DFT results

L11 CuPt [R-3m], (10-10) surface, 5.5 Å thick film | PBE | mean distance to the nearest neighbour: 2.596 Å | distance between the film's outermost nuclei: 4.584 Å | shortest distance between two atoms: 2.559 Å
Zn2Cd2MgTe5 [Imm2], (010) surface, 6.7 Å thick film | PBEsol | electron affinity: 3.69 eV
NbTa2Hf2C5 [Cm], Sc_Ta center (site 2 of 2), 1 out of 6 | PBE (remark: doubtful: it relaxed to a cell whose proportions differ from the given one's by over 8%) | substitution energy: -0.53 eV
ZnHgS2 [P3m1], neutral S_i center, 36-atom cell, μ_i = μ_i(pure element) | MACE-MPA-0+D3(BJ) (machine-learned potential) | defect formation energy: 1.01 eV